Simulation summary

## single Ca atom on free-standing monolayer 1H-WSe2 with one Se of the top layer substituted by O, landing site for approach from below
r2SCAN+rVV10 results
Bader charge of Ca: 0.99 e
shortest Ca-Se distance: 2.89 Å

## wurtzite GaN (No. 186), calcium–sulfur complex (Ca_Ga–S_N), charge 0, atom: Ca with 4 N at 2.19 to 2.56 Å and 1 S at 2.53 Å, part of the defect
r2SCAN meta-GGA results
Bader charge of Ca (ground state): 1.40 e